FeCoPd$_{4}$Be$_{6}$ in P4/mmm by r2SCAN => largest atomic moment 2.09 μB, magnetisation 0.00 T, size of the spin polarisation at Fermi level 0.00 %, lead of parallel spins over the best other order -13 meV per magnetic atom
Sr$_{3}$YScAs$_{4}$ in P2$_{1}$/m by r2SCAN => density 4.34 g/cm³, energy above competing phases 96 meV/atom, cohesive energy 4.21 eV/atom